DFT results

With r2SCAN+rVV10, we obtain for Sr-doped m-Hf<sub>0.5</sub>Zr<sub>0.5</sub>O<sub>2</sub> (P21/c), 3.12 cat% Sr, with 1.56% compensating O vacancies (clamped to the polar phase's (111) plane at +3% biaxial strain, in its own lowest orientation, one quasi-random Zr16Hf15SrO63 cell) (remark: not checked against measurements) a total energy difference with respect to the Pca2_1 ferroelectric film of -39.3 meV per formula unit.